Simulation summary

Task: estimate the r²SCAN+rVV10 result for monoclinic NH₄AsO₂ (#14).
Answer: shear elastic modulus 15.7 GPa, modulus of elasticity in tension 39.2 GPa, lateral contraction ratio ν 0.25, density 2.81 g/cm^3, incompressibility K 22.1 GPa and elastic anisotropy index Aᵁ 1.3

Task: estimate the r2SCAN result for tetragonal ScMg₆LiO₈ (#123).
Answer: mh (∥ ab) 2.5 m_e and hole effective mass along c 1.7 m_e

Q: What does r2SCAN give for TaNi2B4 (Immm)?
A: The average volume of tantalum atoms by Bader partitioning is 10.6 Å^3, the average volume of nickel atoms by Bader partitioning is 9.6 Å^3 and the average volume of boron atoms by Bader partitioning is 7.5 Å^3.

Task: estimate the r²SCAN shifted to the HSE06 gap result for monoclinic PtYF₇ (#14).
Answer: RI at 589 nm (along b) 1.63, 589 nm index of refraction with vibration direction nearly normal to (001) 1.64 and n (λ = 589 nm, E at 7° to a) 1.65

Q: What does HSE06 give for rhombohedral AuTlCl₂ (#166)?
A: The calculated Eg (direct) is 3.84 eV, the calculated band-gap energy (incl. SOC) is 3.00 eV and the calculated min. direct gap (incl. SOC) is 3.45 eV.

Q: What does r²SCAN+rVV10 give for monoclinic Cu₂SiTe₃ (#9)?
A: The electron effective mass mn* (density of states) is 0.55 m_e, the effective density of states at the conduction band edge at 300 K is 1e+19 cm^-3, the spacing of the two lowest CBs is 0.18 eV, the hole effective mass mp* is 0.29 m_e, the hole density-of-states effective mass is 0.74 m_e and the 300 K effective density of valence-band states NV is 1.6e+19 cm^-3.

Task: estimate the r2SCAN result for Mn3Fe (Immm).
Answer: elastic modulus c11 120 GPa, elastic modulus c12 64.9 GPa, elastic modulus c13 74.6 GPa, elastic modulus c22 161 GPa, elastic modulus c23 28.1 GPa and elastic modulus c33 214 GPa

Q: What does r2SCAN give for tetragonal AlTiPt₂ (#139)?
A: The modulus of the aluminum nuclear quadrupole coupling e²Qq/h is 4.14 MHz and the highest Al NQR frequency is 1.24 MHz.

Task: estimate the HSE06 result for cubic Ba₄KSb₃O₁₂ (#229).
Answer: calculated band-gap energy (incl. SOC) 3.91 eV

Task: estimate the r2SCAN result for tetragonal Zn₈AgCu₄ (#139).
Answer: plasma energy ħω_p 5.67 eV, rms Fermi velocity ⟨v_F²⟩^(1/2) 9.22 ×10⁵ m/s, λ × ρ0 15.0 ×10⁻¹⁶ Ω m², minimum plasma frequency 5.50 eV, plasma frequency along the direction where it is highest 5.75 eV and ρλ along the most favorable axis 14.9 ×10⁻¹⁶ Ω m²

Task: estimate the r2SCAN result for tetragonal Cr₂Ce₃N₆ (#139).
Answer: worst-axis resistivity scaling figure of merit ρ0 × λ 248 ×10⁻¹⁶ Ω m²

Q: What does r²SCAN+rVV10 give for tetragonal RaClF (#129)?
A: The mh (∥ ab) is 3.4 m_e and the hole effective mass along c is 1.7 m_e.

Task: estimate the r2SCAN result for CuPd2Se2 (Ibam).
Answer: heat of formation -0.2 eV per atom

Task: estimate the r²SCAN shifted to the HSE06 gap result for KAgTiF6 (P312).
Answer: n⊥c (λ = 589 nm) 1.53 and nc(589 nm) 1.49

Q: What does r2SCAN give for orthorhombic Y₄CSe₃ (#65) (remark: metallic, and in good metals electrons carry most of the heat)?
A: The K/μ is 1.51, the P-wave velocity VP is 5.43 km/s, the transverse speed of sound is 3.22 km/s, the vm is 3.57 km/s, the T_Debye is 378 K and the amorphous limit of the lattice thermal conductivity is 0.84 W m-1 K-1.

Q: What does r2SCAN give for Ti2NiIr9 (P4/mmm)?
A: The R(450 nm) is 65 %, the R(550 nm) is 65 %, the R(633 nm) is 63 % and the R(650 nm) is 63 %.

Task: estimate the r2SCAN result for monoclinic Al₃Au₇Ca₂ (#10).
Answer: bare conduction-electron plasma energy Ep 5.58 eV, smallest principal Drude plasma energy ħω_p 4.79 eV, first (lowest) plasmon energy 10.64 eV, −Re(ε)/Im(ε) at a wavelength of 633 nm 1.5, solar absorptivity of the opaque material 27 % and VLT (10 nm film) 44 %

Q: What does r2SCAN give for tetragonal InZnAu₁₄ (#123)?
A: The N(EF) including spin-orbit coupling is 0.31 per eV per atom.

Q: What does r²SCAN shifted to the HSE06 gap give for triclinic Ba₂B₂O₅ (#2)?
A: The refractive index extrapolated to infinite wavelength is 1.68, the high-frequency dielectric constant ε∞ is 2.82, the optical constant n at 589 nm is 1.70, the optical birefringence (λ → ∞) is 0.058, the birefringence Δn at 589 nm is 0.061 and the Abbe value is 57.

Q: What does r2SCAN give for orthorhombic ZnMg₂Ca₃ (#63)?
A: The heat of formation is -0.1 eV per atom.

Q: What does r2SCAN give for Rb2Y2SnO6 (C2/m)?
A: The ΔE(VB1–VB2) is 0.06 eV.

Task: estimate the r²SCAN+rVV10 result for K5AuO2 (Cmcm).
Answer: nearest-neighbour bond length d(K–O) 2.52 Å and nearest-neighbour bond length d(K–Au) 3.28 Å

Q: What does r²SCAN+rVV10 give for orthorhombic P₃N₃Br₃F₃ (#36)?
A: The P 3p orbital occupancy per atom is 1.4, the centre of gravity of the occupied P 3p states with respect to the top of the valence band is -5.90 eV, the N 2p orbital occupancy per atom is 4.3, the centre of gravity of the occupied N 2p states with respect to the top of the valence band is -2.85 eV, the Br 4p orbital occupancy per atom is 5.1 and the centre of gravity of the occupied Br 4p states with respect to the top of the valence band is -1.60 eV.

Task: estimate the r2SCAN result for CuAu-ordered AlCuS₂.
Answer: elastic modulus c11 158 GPa, elastic modulus c12 44.4 GPa, elastic modulus c13 71.6 GPa, elastic modulus c33 117 GPa, elastic modulus c44 49.5 GPa and elastic modulus c66 21.8 GPa

Task: estimate the r²SCAN+U result for rhombohedral PuSrCl₆ (#148).
Answer: E_hull 15 meV/atom and density 3.62 g/cm^3

Q: What does r2SCAN give for CeNi4Al (Cmmm)?
A: The heat of formation is -0.5 eV per atom.

Task: estimate the r²SCAN+rVV10 result for LaBiOTe2 (P4/nmm).
Answer: in-plane (ab) electron effective mass 0.13 m_e and effective mass of electrons along the crystallographic c axis 26 m_e

Task: estimate the r²SCAN+U result for rhombohedral TlCrP₂O₈ (#148).
Answer: thallium site moment -0.20 μB and chromium site moment 1.71 μB

Q: What does r2SCAN give for hexagonal Ru₂NdBa₃O₉ (#176)?
A: The average volume of barium atoms by Bader partitioning is 23.5 Å^3, the average volume of neodymium atoms by Bader partitioning is 15.7 Å^3, the average volume of ruthenium atoms by Bader partitioning is 9.9 Å^3 and the average volume of oxygen atoms by Bader partitioning is 13.6 Å^3.

Task: estimate the r2SCAN result for La2NiPd4Sb3 (P-4m2).
Answer: La 5d orbital occupancy per atom 2.1, DOS-weighted average of E − EF over occupied La 5d states -2.36 eV, La 4f orbital occupancy per atom 0.2, DOS-weighted average of E − EF over occupied La 4f states -1.76 eV, Ni 3d orbital occupancy per atom 8.8 and DOS-weighted average of E − EF over occupied Ni 3d states -1.41 eV

Task: estimate the r2SCAN result for tetragonal PbPt₂Ce₂ (#127).
Answer: heat of formation -1.1 eV per atom

Q: What does r2SCAN give for monoclinic Ag₃Pt₂La₂ (#12)?
A: The incompressibility is 91 GPa.